| Compound | Case | Functional | Remark | Result |
|---|---|---|---|---|
| silicon (100)-(2×1) with a single chlorine on each dimer atom | etch step (*Si)2(*SiCl)Si• + BCl3(g) → (*Si)2(*SiCl)SiCl + BCl2(g) (the dangling bond taking Cl from BCl3), 1.18 nm² slab cell | RPBE//r2SCAN+rVV10 | not checked against measurements | binding energy of the reactant on the surface before reaction (negative if bound) 0.14 eV; energy of the separated products relative to the separated reactants 1.09 eV; reaction energy before product desorption, relative to the separated reactants 1.20 eV; desorption energy of the volatile product -0.12 eV |
| chlorine-terminated Si(001)-2×1 surface with one germanium atom just beneath the reaction site | reaction H(g) + Cl* → HCl(g) (abstraction by a radical) at a surface Si atom, in-plane supercell area 2.36 nm² | r2SCAN+rVV10 | not checked against measurements | pre-reaction adsorption energy, negative when bound -0.05 eV; reaction energy with both reactants and products at infinite separation -0.35 eV; reaction energy ΔE, separated reactants → adsorbed products (before desorption) -0.55 eV; desorption energy of the gas-phase product 0.19 eV |
| clean Ge(001)-2×1, strained by −3.0% in its plane | reaction BH3(g) → BH2* + H* (dissociative adsorption) at the two atoms of one dimer (bare Ge and bare Ge), 2.41 nm² cell | RPBE//r2SCAN+rVV10 | not checked against measurements | pre-reaction adsorption energy, negative when bound -0.84 eV |
| amorphous SiO2 slab terminated with OH at an areal density of 4.1 nm⁻² | etch step (*O)3SiF + CH2F2(g) → (*O)2SiF2 + *OCH2F (CH2F2 breaking the Si-O back bond), 1.45 nm² slab cell, reaction at the Si with starting bonds of 1.58 Å to F and 1.60, 1.61 and 1.63 Å to O, of which the 1.63 Å one is cleaved | HSE06-D3(BJ)//r2SCAN+rVV10 | not checked against measurements; one patch of a glass that a learned potential made; one site of one small amorphous model; the reference surface relaxed to a lower form; the surface is metastable, as it has a lower form | initial-state adsorption energy Ead (negative for binding) -0.36 eV; reaction energy ΔEr (product relative to isolated reactants) -1.31 eV; reaction energy from separated reactants to product at the most favorable site found -1.43 eV |
| hydroxylated α-Al2O3(0001), with 5.1 terminal OH and 5.1 bridging OH per nm² | etch step *Al + *OH + HF(g) → *Al-F + H2O(g) (HF turning OH into H2O), 1.37 nm² cell | r2SCAN+rVV10 | not checked against measurements | binding energy of the reactant on the surface before reaction (negative if bound) -0.92 eV; energy of the separated products relative to the separated reactants -0.53 eV; reaction energy before product desorption, relative to the separated reactants -1.50 eV; desorption energy of the volatile product 0.97 eV |
| amorphous Si2N2O surface bearing 1.7 NH2 groups, 3.4 OH groups and 3.4 NH groups per square nanometer | etch step (*NH)2(*O)Si(OH) + H2O(g) → (*NH)(*O)Si(OH)2 + *NH2 (H2O breaking the Si-N back bond), Si site with initial bond lengths Si-O 1.62, 1.66 Å and Si-N 1.70, 1.73 Å, breaking the 1.73 Å bond, 1.18 nm² cell | HSE06-D3(BJ)//r2SCAN+rVV10 | not checked against measurements; one patch of a glass that a learned potential made; one site of one small amorphous model; the surface is metastable, as it has a lower form | initial-state adsorption energy Ead (negative for binding) -0.71 eV; reaction energy from separated reactants to product at the most favorable site found -0.89 eV |
| bare β-Si3N4(0001) | etch step *NH + HBr(g) → Br (on 1 Si) + *NH-H (HBr splitting its H-Br bond; once the site has reacted with 1 HBr), 1.50 nm² cell | rev-vdW-DF2//r2SCAN+rVV10 | not checked against measurements; the surface is metastable, as it has a lower form | initial-state adsorption energy Ead (negative for binding) -0.82 eV; reaction energy ΔEr (product relative to isolated reactants) -1.86 eV |
| OH-covered 4H-SiC(0001) (one OH on each outermost Si) | etch step (*C)3Si(OH) + HCl(g) → (*C)2SiCl(OH) + *CH (HCl breaking the Si-C back bond), A_cell = 0.98 nm² | rev-vdW-DF2//r2SCAN+rVV10 | not checked against measurements; on the hexagonally stacked one of this polytype's two terraces | initial-state adsorption energy Ead (negative for binding) -0.30 eV; reaction energy ΔEr (product relative to isolated reactants) 2.78 eV |
| surface-fluorinated monoclinic HfO2(-111) (F coverage: 18.3 atoms/nm²) | ligand transfer F* + Si(CH3)4 → CH3* + SiF(CH3)3, which hands CH3 to a top Hf atom (originally bonded to 5 F and 3 O), 1.31 nm² slab cell | r2SCAN+rVV10 | not checked against measurements; the starting site has a lower form; the surface is metastable, as it has a lower form | binding energy of the reactant on the surface before reaction (negative if bound) -0.41 eV; reaction energy from the separated reactants to the separated products, in the surface's lowest form found 0.71 eV |
| otherwise uncovered (11-20) surface of GaN | reaction NH3(g) + CH3* → NH2* + CH4(g) (exchange with a surface group; the molecule's H atom bonds to the surface group's C atom, and the rest of the molecule stays on the surface) at a surface Ga atom, H bonded to a neighbouring N, A = 1.14 nm² per cell | HSE06-D3(BJ)//r2SCAN+rVV10 | not checked against measurements | pre-reaction adsorption energy, negative when bound -1.78 eV; reaction energy with both reactants and products at infinite separation 0.31 eV |